First-principles data

ordered MoS$_{1.75}$Se$_{0.25}$ (Cm, monoclinic), under uniaxial strain of +0.5% in the [010] direction
functional: r2SCAN+D3(BJ)
volume: 18.2 A^3/atom

defect chalcopyrite HgGa2S4 (I-4), +1% uniaxial strain along [001]
functional: DFT-PBEsol
unit-cell parameter a: 5.490 Å
lattice constant c: 10.33 Å
mass density: 4.994 g/cc
mean nearest-neighbour distance: 2.323 Å
distance from gallium to the closest atom in its first coordination shell: 2.287 Å
maximum first-shell bond length around gallium: 2.290 Å
measured: unstrained HgGa2S4 (I-4): density = 4.95 g/cm³ (direct experimental density, not x-ray); unstrained HgGa2S4 (defect chalcopyrite, I-4): a = 5.507, c = 10.23 Å (298 K)

cubic Sc3TlN (Pm-3m, no. 221)
functional: DFT-PBE
Poisson's ratio (Hill): 0.199
polycrystalline P-wave velocity: 5.654 km/s
transverse acoustic velocity v$_{T}$ in polycrystalline form: 3.465 km/s
θ$_{D}$^el: 435.2 K

Ge$_{2}$SbInTe$_{5}$ (P3m1, trigonal), P3m1-type order, 30% pairs of dissimilar atoms
functional: r2SCAN+rVV10
volume: 29.5 A^3/atom

1T-PtSe2 (P-3m1), +0.75% shear strain between [1-100] and [0001]
functional: PBE+D3(BJ)
lowest optical phonon frequency at Γ (imaginary shown as negative): 160.0 cm^-1

defect chalcopyrite HgGa2Se4 (I-4), +0.75% uniaxial strain along [001]
functional: DFT-PBEsol
remark: doubtful
orientationally averaged electronic relative permittivity ε$_{r}$,∞: 9.050
static refractive index n(0) averaged over directions: 3.008

Cu$_{3}$In$_{2}$AlO$_{6}$ (C2/m, monoclinic)
functional: MACE-MPA-0 (machine-learned potential)
bulk elastic modulus: 131 GPa

molybdenum phosphide (MoP) (P6$_{3}$/mmc, hexagonal)
functional: DFT (r2SCAN)
near-Fermi-level density of states (DOS, window half-width ≈ 0.2 eV): 0.415 states/eV per atom
average band velocity magnitude at E$_{F}$: 6.132 10⁵ m/s

TaW$_{3}$S$_{4}$Se$_{4}$ (P3m1, trigonal)
functional: DFT (r2SCAN)
remark: doubtful
near-Fermi-level density of states (DOS, window half-width ≈ 0.4 eV): 0.186 states/eV per atom

In2GaSb3 (Cm)
functional: LAK
remark: doubtful: it includes the strain energy of another functional's geometry
E$_{form}$: -0.28 eV atom⁻¹

Ti$_{2}$CdSi (Imma, orthorhombic)
functional: PBE+rVV10L
near-Fermi-level density of states (DOS, window half-width ≈ 0.4 eV): 0.834 states/eV per atom

MgZnO2 (P3m1), P3m1 order with 50% unlike pairs
functional: DFT-PBE
theoretical energy gap: 1.72 eV
measured: Mg0.5Zn0.5O (alloy): band gap = 4.5 eV (film, metastable solid solution)

Bi$_{4}$PO$_{4}$I (C2/m, monoclinic)
functional: DFT-PBEsol
distance from bismuth to the closest atom in its first coordination shell: 2.209 Å
maximum first-shell bond length around bismuth: 2.418 Å

EuBaTi$_{2}$O$_{6}$ (P4/mmm, tetragonal)
functional: MACE-MPA-0 (machine-learned potential)
bulk elastic modulus: 175 GPa

Pb2ZrTiO6 (Pmm2), started as Pm
functional: DFT-PBEsol
theoretical minimum direct band gap: 2.311 eV

FeNiB2 (Amm2), +1% uniaxial strain along [010]
functional: MACE-MPA-0 (machine-learned potential)
E(ε) − E(0): 0.531 meV per atom
uniaxial tensile stress (negative in compression): 2.136 GPa

LuAlO3 (P63/mmc)
functional: HSE06@PBE
theoretical energy gap: 5.47 eV

Nb3AsP2 (Cm), +1.5% biaxial strain in the (001) plane
functional: LAK
near-Fermi-level density of states (DOS, window half-width ≈ 0.4 eV): 0.225 states/eV per atom

SnGeSeTe (Pmc2$_{1}$, orthorhombic), (100)-plane biaxial strain: +2%, cell clamped out of plane
functional: r2SCAN+rVV10
hole effective mass (harmonic mean over directions): 0.350 m₀
E(ε) − E(0): 3.063 meV per atom
avg. in-plane stress (+ = tension): 0.932 GPa

indium tantalate (InTaO$_{4}$) (Cmmm, orthorhombic)
functional: DFT-PBEsol
hole effective mass (harmonic mean over directions): 1.912 m₀

HfN (F-43m)
functional: DFT (r2SCAN)
density of states at the Fermi level: 0.296 states/eV per atom
energy relative to the P63/mmc phase: 240.2 meV per atom

NaCuS (P4/nmm, tetragonal), +1% (001) biaxial strain
functional: PET-MAD-S 1.6 (machine-learned potential)
volume: 16.8 A^3/atom

CGeSi$_{14}$ (P$\bar{4}$2m, tetragonal)
functional: DFT-PBEsol
volume: 18.9 A^3/atom

PbSi$_{3}$C$_{2}$Ge$_{2}$ (Cmm2, orthorhombic), under uniaxial strain of -1% in the [001] direction
functional: GFN1-xTB (tight binding)
volume: 17.2 A^3/atom